First-principles data

W(NtBu)2(NMe2)2 adsorbed on fluorinated wurtzite ZnO(10-10), with 11.9 F per nm², coverage 0.50 per nm², intact
functional: r2SCAN+rVV10
remark: the surface is metastable, as it has a lower form; a bond of the surface opens
surface deformation energy: 1.86 eV
adsorbate preparation energy: 1.19 eV
interaction energy of the deformed adsorbate and surface: -5.56 eV
non-local van der Waals contribution to the adsorption energy: -0.91 eV

Cl<sub>2</sub> on a GaN(0001) slab with OH on three out of four top Ga atoms and H<sub>2</sub>O on the others, molecular adsorption, coverage 0.95 nm⁻²
functional: r2SCAN+rVV10
remark: the slab has an unscreened polarization field; the surface is metastable, as it has a lower form
surface deformation energy: 0.19 eV
adsorbate preparation energy: 0.06 eV
interaction energy of the deformed adsorbate and surface: -0.68 eV
non-local van der Waals contribution to the adsorption energy: -0.17 eV
ΔZPE of adsorption: 0.02 eV
highest harmonic ν̃ of the adsorbate: 427 1/cm

adsorbed CHF<sub>3</sub> on clean AlN(10-10), molecular adsorption, coverage 1.08 nm⁻²
functional: r2SCAN+rVV10
surface deformation energy: 0.08 eV
adsorbate preparation energy: 0.09 eV
interaction energy of the deformed adsorbate and surface: -0.98 eV
non-local van der Waals contribution to the adsorption energy: -0.21 eV
ΔZPE of adsorption: 0.02 eV
highest harmonic ν̃ of the adsorbate: 3099 1/cm

Hf(NEtMe)4 adsorbed on bare TiN(111), ending in Ti, molecular adsorption, coverage 0.68 nm⁻²
functional: r2SCAN+rVV10
remark: the slab's magnetism is unchecked; the slab's magnetism is probably much exaggerated; at best metastable, as a reacted form is lower in r2SCAN+rVV10
surface deformation energy: 0.16 eV
adsorbate preparation energy: 2.13 eV
interaction energy of the deformed adsorbate and surface: -5.35 eV
non-local van der Waals contribution to the adsorption energy: -1.43 eV

Ti(OiPr)4 adsorbed on Si0.5Ge0.5(100), with OH on each dimer's Si and H on its Ge, on alternate sides of the row, coverage 0.41 per nm², intact
functional: r2SCAN+rVV10
remark: one random arrangement of the alloy
surface deformation energy: 0.16 eV
adsorbate preparation energy: 0.11 eV
interaction energy of the deformed adsorbate and surface: -1.57 eV
non-local van der Waals contribution to the adsorption energy: -0.61 eV

Ta(NMe2)5 adsorbed on hydroxylated hexagonal La2O3(0001), with 10.0 OH per nm², coverage 0.83 per nm², intact
functional: r2SCAN+rVV10
remark: one of several forms of this termination; the surface is metastable, as it has a lower form; a bond of the surface opens
surface deformation energy: 1.00 eV
adsorbate preparation energy: 0.98 eV
interaction energy of the deformed adsorbate and surface: -3.34 eV
non-local van der Waals contribution to the adsorption energy: -0.84 eV

RuO<sub>4</sub> on anatase TiO<sub>2</sub>(101) fluorinated to 5.2 nm⁻² terminal F plus 5.2 nm⁻² bridging F, molecular adsorption, coverage 0.86 nm⁻²
functional: r2SCAN+rVV10
surface deformation energy: 0.01 eV
adsorbate preparation energy: 0.00 eV
interaction energy of the deformed adsorbate and surface: -0.36 eV
non-local van der Waals contribution to the adsorption energy: -0.22 eV
ΔZPE of adsorption: 0.01 eV
highest harmonic ν̃ of the adsorbate: 988 1/cm

ZnEt2 adsorbed on Ge(111), with one H on each top Ge atom, molecular adsorption, coverage 0.80 nm⁻²
functional: r2SCAN+rVV10
surface deformation energy: 0.01 eV
adsorbate preparation energy: 0.02 eV
interaction energy of the deformed adsorbate and surface: -0.45 eV
non-local van der Waals contribution to the adsorption energy: -0.30 eV

RuCp2 adsorbed on Si(100)-(2×1), with one Br on each dimer atom, coverage 0.85 per nm², intact
functional: r2SCAN+rVV10
surface deformation energy: 0.00 eV
adsorbate preparation energy: 0.01 eV
interaction energy of the deformed adsorbate and surface: -0.63 eV
non-local van der Waals contribution to the adsorption energy: -0.41 eV

adsorbed GaCl<sub>3</sub> on a bare monoclinic HfO<sub>2</sub> (-111) surface, molecular adsorption, coverage 0.76 nm⁻²
functional: r2SCAN+rVV10
surface deformation energy: 0.79 eV
adsorbate preparation energy: 0.83 eV
interaction energy of the deformed adsorbate and surface: -4.68 eV
non-local van der Waals contribution to the adsorption energy: -0.43 eV
ΔZPE of adsorption: 0.03 eV
highest harmonic ν̃ of the adsorbate: 425 1/cm